H/Ge(111), reaction H* + H* → H2(g) (recombinative desorption) at two neighbouring top atoms (Ge-H and Ge-H), slab model with a 1.25 nm² lateral cell by r2SCAN+rVV10 (remark: not checked against measurements) => reaction energy to the separated products 1.65 eV, reaction energy with products still adsorbed 1.62 eV, E_des (product) 0.02 eV
F on O's site in amorphous In-Ga-Zn oxide (In:Ga:Zn = 1:1:4), at an O site originally bonded to Ga at 1.84 Å, Zn at 1.99 Å, In at 2.18 Å, Zn at 2.25 Å by DD-PBE0 (remark: a learned potential made the glass; not checked against measurements; one site in one model) => energy of the oxygen vacancy filling reaction with half a molecule of F2 (defect charge 0 unfilled and +1 filled, Fermi level at the conduction band minimum, negative if favoured) -4.04 eV, energy of the oxygen vacancy filling reaction with half a molecule of F2 (defect charge +2 unfilled and +1 filled, Fermi level at the conduction band minimum, negative if favoured) -5.21 eV
SiO2 on Si(001), O atom (bonded to 1 B at 1.37 Å and 1 Si at 1.61 Å with an angle of 129°; bonded to the added B; 4.2 Å into the amorphous SiO2 from the interface) at a Si dangling bond (backed by three O) with B in place of the Si (charge 0; 3.3 Å into the amorphous SiO2 from the interface) in a stack by HSE06 (remark: one small model of the interface) => IAO-derived net atomic charge q(O) in the ground state -0.72 e
gas-phase reaction Zr(nPr)(NMe2)3 → Zr(NMe2)3 + nPr by r2SCAN-D4//PBE0-D3(BJ) (remark: not checked against measurements) => BDE_298 262.8 kJ mol⁻¹